compound, case, theory, remark, quadrupole coupling eQVzz/h of ⁵⁵Mn [MHz], field-gradient asymmetry η
α-gallium nitride, "Mn–F complex (Mn_Ga–F_i), charge +2, spin 1/2, about Cs symmetry, nucleus: Mn with 4 N at 1.56 to 1.90 Å, part of the defect and with the most spin", HSE06, not checked against measurements; may be spin-contaminated, -29.7, 0.59